B2GP-PLYP-D3(BJ)//ωB97X-D3(BJ) run on dissociative electron ionisation of an isolated SbO2 molecule into SbO⁺, atomic oxygen and 2 outgoing electrons (remark: not checked against measurements) finished: Eth (thermochemical, 0 K) = 10.85 eV
r²SCAN+rVV10 run on H-passivated Si(100)-2×1 with each dimer atom bonded to one H, full inhibitor layer of 3-hexyne (bound by hexyne + H* → C6H11*), 1.18 nm² supercell, coverage of 3.4 molecules/nm² (remark: this layer may not form) finished: largest opening diameter after removal of the most weakly bound molecule = 3.5 Å, surface coverage θ from the molecules' van der Waals radii = 0.96, largest pinhole diameter = 1.1 Å, average height of each molecule's highest atom above the surface = 5.9 Å
r²SCAN ΔSCF run on InGaZnO4 (amorphous), O atom (neighbours Ga at 1.90 Å (which has 3 O), In at 2.12 Å (5 O), In at 2.12 Å (5 O); 3.16 Å from the defect) at an O vacancy holding one H (charge -1; as H on metal; the missing O was bonded to 2 In and 1 Ga; nearest metals In at 1.9 Å, In at 2.5 Å, Ga at 3.1 Å, Ga at 3.7 Å and Ga at 3.8 Å) (remark: not checked against measurements; a learned potential made the glass; it may ionize in a larger cell; metals trap two of the electrons, and in HSE06 such forms are almost never as stable as charge +1; without the cell's charged background, about 0.2 eV higher per unit of positive charge) finished: O 1s core-level binding energy shift relative to the O average in the defect-free film = -0.81 eV
r²SCAN run on amorphous Ti60Ni40, without spin (remark: not checked against measurements; a learned potential made the glass) finished: mass density = 6.07 g/cm3, density of states at the Fermi level = 1 states/(eV atom)
scalar-relativistic r²SCAN run on isolated system of one neutral oxygen atom and one neutral magnesium atom, most stable electronic state found finished: E_HOMO at R = 0.7 Å = -4.47 eV, E_HOMO at R = 0.8 Å = -4.45 eV, E_HOMO at R = 0.9 Å = -4.45 eV, E_HOMO at R = 1 Å = -4.57 eV, E_HOMO at R = 1.1 Å = -4.72 eV, E_HOMO at R = 1.2 Å = -4.93 eV
r²SCAN run on amorphous 2:1:1 indium-gallium-zinc oxide, Zn atom (bonded to 4 O; 3.41 Å from the defect) at interstitial H (charge -1; as a hydroxyl; nearest metals Ga at 2.3 Å, Ga at 2.4 Å, Zn at 2.6 Å, Zn at 2.6 Å and Zn at 2.6 Å) (remark: such values missed their lab check; a learned potential made the glass; it may ionize in a larger cell; metals trap two of the electrons, and in HSE06 such forms are almost never as stable as charge +1; the sign means little, as η is near 1) finished: C_Q (e²qQ/h) of ⁶⁷Zn = -17.0 MHz, asymmetry ηQ of the quadrupole coupling tensor = 0.96
r²SCAN run on Mo on Ta's site in amorphous TaN, mean over sites (remark: not checked against measurements; a learned potential made the glass; other atoms move most in some hops; some hops don't start from their lowest state; the electronic state varies in some hops; sites were chosen for an easy hop of the host's atom) finished: vacancy-mediated migration barrier into an adjacent Ta vacancy = 1.09 eV
PBEsol on r²SCAN+rVV10 geometries run on rutile TiO2 with 1 Pb for Ti and 2 Ta for Ti in 8 formula units, lowest arrangement found, stress-free, space group Cm, the ideal rutile cell's axes a ≤ b (remark: not checked against measurements) finished: average BEC of Pb along a = 3.35 e, average Born effective charge of Pb along the b axis = 3.35 e, mean Z*cc(Pb) = 4.57 e, average BEC of O along a = -2.62 e, average Born effective charge of O along the b axis = -2.62 e, mean Z*cc(O) = -3.24 e
r²SCAN+rVV10 run on HNO3 on α-cristobalite SiO2(101) with 4.9 single silanols per nm², undissociated, 0.61 molecules/nm² finished: d_min(H···O) of O-H···O hydrogen bonds, adsorbate H to acceptor = 1.60 Å, largest change in O-H bond length on adsorption = 0.040 Å, largest change in N-O bond length on adsorption = -0.038 Å
scalar-relativistic LDA run on isolated system of one neutral chromium atom and one neutral iridium atom, lowest state found, E(AB) − E(A) − E(B) (remark: not checked against measurements; lacks spin-orbit coupling, which matters here) finished: interatomic potential energy U(r) at r = 1.6 Å = -0.965 eV, interatomic potential energy U(r) at r = 1.8 Å = -4.276 eV, interatomic potential energy U(r) at r = 2 Å = -4.684 eV
vdW-DF2 run on adsorbed NH3 on bare Re(0001), undissociated, 0.95 molecules/nm² (remark: the same calculation in r2SCAN+rVV10 missed its lab check) finished: Ead (negative values indicate attraction to the surface) = -0.82 eV
RPBE ΔSCF on r²SCAN+rVV10 geometries run on clean Co(0001), As atom (bonded to 3 Co of the surface) of reacted AsH3 (split into As (on Co) and 3 × H (on Co)), at a coverage of 1.19/nm² (remark: its lab check passed, but had no case like this; its calibration, in a metal, may not carry over; other products may be lower) finished: binding energy Eb of the arsenic 3d5/2 level with respect to the Fermi energy after calibration to one experimental line = 40.25 eV
HISS run on a Si dangling bond (backed by three O) with added NH2 near the interface of SiO2 on Si(001), 3.1 Å into the amorphous SiO2 from interface 1 (remark: one site in one model; shallow levels aren't counted; a lower structure may be missing) finished: q for all EF within the Si band gap = 0.00 e
harmonic transition-state theory on optB88-vdW//rev-vdW-DF2 run on CH4(ads) → CH3(ads) + H(ads) on Ir(111) at a CH3C precoverage of 5.8 nm⁻², A = 1.03 nm² (remark: the same calculation in rev-vdW-DF2 missed its lab check on clean surfaces' barriers) finished: log10 of the forward rate constant in s⁻¹ at 200 °C = 0.6, log10 of the forward rate constant in s⁻¹ at 300 °C = 2.4, log10 of the forward rate constant in s⁻¹ at 400 °C = 3.7, log10 of the reverse rate constant in s⁻¹ at 300 °C, per site at unit coverages = 6.3, decadic logarithm of the reactive sticking coefficient at 300 °C in the absence of blocking by the layer = -8.0
r²SCAN run on amorphous 1:1:2 indium-gallium-zinc oxide, O atom (bonded to 2 In and 2 Zn; 2.65 Å from the defect) at an O vacancy holding two H (charge +2; as one H on metal and a hydroxyl; the missing O was bonded to 1 In and 3 Zn; nearest metals Zn at 2.0 Å, Zn at 2.0 Å, In at 2.1 Å, Zn at 2.4 Å and Zn at 3.6 Å) (remark: not checked against measurements; a learned potential made the glass; without the cell's charged background, about 0.2 eV higher per unit of positive charge; with the core hole its sign may differ) finished: O 1s binding energy shift without final-state effects, relative to the O average in the defect-free film = -0.05 eV, initial-state contribution to the O 1s binding energy shift, referenced to the same atom with no defect present = 0.13 eV
rev-vdW-DF2 run on the reaction C2H2* + O* → CHC* + OH* on Mo(111) finished: transition-state C–H bond length for the bond being broken = 1.44 Å, forming H-O bond distance at the TS = 1.36 Å, abs(ν_imag) at the TS, rigid slab = 1476 cm^-1, Q_ads^TS (Bader, net) = -2.29 e, ZPE correction to the forward barrier = -0.11 eV